Simulation summary

crystal; space group; system; theory; remark; result
magnesium lead tin selenide (MgPbSn₄Se₆); P2/m; -; HISS; -; volume 26.8 Å³/atom
Li2MgZnH6; R3; at 3 GPa; N12; -; "lowest optical phonon at the zone centre (negative if imaginary) 156.3 cm⁻¹; mean electronic relative permittivity 4.777; long-wavelength refractive index (mean over directions) 2.186; birefringence (extraordinary less ordinary index) 0.029"
PdAu2Zn2; R-3m; -0.5% biaxial strain in the (0001) plane; DFT-r2SCAN; -; volume 15.4 Å³/atom
Li3PS4; P-43m; -; DFT-r2SCAN; without LO-TO splitting; highest zone-center phonon 531 cm-1